First-principles data

Compound	Symmetry	System	Method	Remark	Result
Mo3Cr5	P4/mmm	-	GGA-PBEsol	-	density of states within about 0.2 eV of the Fermi level 0.701 states/eV per atom
C15 ScNi₂	-	uniaxially strained by +1% along [001]	DFT-LDA	-	density of states within about 0.2 eV of the Fermi level 0.725 states/eV per atom
V₂AlN	P6₃/mmc	in the unit cell of Ti₂AlN	HSE	-	density of states within about 0.2 eV of the Fermi level 0.525 states/eV per atom
LaCo2B2	I4/mmm	+3% uniaxial strain along [001], other dimensions held	r²SCAN	-	density of states within about 0.2 eV of the Fermi level 0.441 states/eV per atom; uniaxial stress, positive in tension 5.500 GPa
UTi2	Fd-3m	-	HSE03	-	density of states within about 0.2 eV of the Fermi level 1.344 states/eV per atom
Ru2B3	P63/mmc	+3.38% shear strain between [11-20] and [0001]	r²SCAN	-	density of states within about 0.2 eV of the Fermi level 0.192 states/eV per atom; energy relative to the unstrained cell 6.797 meV/atom; shear stress 6.849 GPa
Hf₂Co₃Ni₄	C2/m	-0.8% (010) biaxial strain	GGA-PBEsol	-	density of states within about 0.2 eV of the Fermi level 0.921 states/eV per atom; spin polarisation near the Fermi level -21.01 %; largest spin moment on one atom 0.889 μB; energy relative to the unstrained cell 1.777 meV/atom; mean in-plane stress, positive in tension -2.843 GPa
Hf₃Pd₂Sn₃	P6̄2m	-	r²SCAN+SOC	-	density of states within about 0.2 eV of the Fermi level 0.495 states/eV per atom
NpRh₂Ge₂	I4/mmm	-	optB86b-vdW	-	density of states within about 0.2 eV of the Fermi level 1.554 states/eV per atom; spin polarisation near the Fermi level 70.57 %; largest spin moment on one atom 3.756 μB
Ti₄IrNi₃	R3̄m	-1.6% (0001) biaxial strain	GGA-PBEsol	-	density of states within about 0.2 eV of the Fermi level 1.165 states/eV per atom; energy relative to the unstrained cell 5.760 meV/atom; mean in-plane stress, positive in tension -4.436 GPa
NdZnAl	P6̄2m	-	BEEF-vdW	-	density of states within about 0.2 eV of the Fermi level 1.350 states/eV per atom; spin polarisation near the Fermi level 62.45 %; largest spin moment on one atom 3.266 μB
ScAuHg	P4/mmm	on the lattice of ScAuAg	GGA-PBEsol	-	density of states within about 0.2 eV of the Fermi level 0.446 states/eV per atom
Hf₄InC₂As	P6̄m2	-	GGA-PBEsol	-	density of states within about 0.2 eV of the Fermi level 0.395 states/eV per atom
UPt₄Ag	F4̄3m	-	GGA-PBEsol	doubtful: the cells may be in different spin or electronic states, so their differences needn't come from the stated change	density of states within about 0.2 eV of the Fermi level 1.224 states/eV per atom
Fe7Al2	P-3m1	at 10 GPa	WC	-	density of states within about 0.2 eV of the Fermi level 1.009 states/eV per atom; spin polarisation near the Fermi level 2.23 %; largest spin moment on one atom 2.174 μB; magnetocrystalline anisotropy (positive for an easy axis) 0.032 meV/atom; magnetocrystalline anisotropy per volume (positive for an easy axis) 0.480 MJ/m³; orbital moment of the most magnetic element 0.051 μB
YAg₅Al₂	I4/mmm	-	SG4	-	density of states within about 0.2 eV of the Fermi level 0.325 states/eV per atom